Compound  Case  Theory  Remark  Result
a-SiO$_2$  one triplet O2 molecule  transition-state theory on rev-vdW-DF2 on r2SCAN+rVV10 geometries  not checked against measurements; a learned potential made the glass; the search can miss sites where the gas takes an electron or reacts; uncertain by an order of magnitude or more  log10 permeability in mol/(m s Pa) at 25 °C (dilute-gas limit, median of 5 cells) -26.4; log10 permeability in mol/(m s Pa) at 200 °C (dilute-gas limit, median of 5 cells) -22.3; log10 permeability in mol/(m s Pa) at 400 °C (dilute-gas limit, median of 5 cells) -20.2; log10 permeability in mol/(m s Pa) at 900 °C (dilute-gas limit, median of 5 cells) -17.9
NiF$_2$_ad → NiF_ad + F_ad on δ-Ni$_2$Si (100) (Ni-terminated, axes b < a < c)  -  harmonic transition-state theory on rev-vdW-DF2  this method missed its lab check on barriers; a pose with a barely broken bond is lower; no saddle, as the path falls straight to the products  log10(k$_f$/s⁻¹) at 200 °C 12.3; log10(k$_f$/s⁻¹) at 300 °C 12.3; log10(k$_f$/s⁻¹) at 400 °C 12.3
A-lanthanum oxide  N–vacancy complex (N$_{\mathrm{O}}$–V$_{\mathrm{La}}$), global-minimum configuration found for each charge state  r²SCAN  not checked against measurements  relaxation volume in charge state +1 with the Fermi level at the valence band maximum 2.8 Å3; relaxation volume for q = +1, E$_F$ at the CBM 3.1 Å3
amorphous phase of In-Ga-Zn-O with 3:1:1 cation stoichiometry  O atom (bonded to 3 In; 2.95 Å from the defect) at interstitial H (charge -1; as H on metal; nearest metals In at 1.7 Å, In at 2.1 Å, In at 3.1 Å, In at 3.5 Å and Ga at 4.0 Å)  r²SCAN  such values missed their lab check; a learned potential made the glass; usually not the lowest form at this charge; includes a lasting rearrangement of the glass; the sign means little, as η is near 1  ¹⁷O QCC (C_Q) -4.51 MHz; EFG asymmetry parameter η 0.93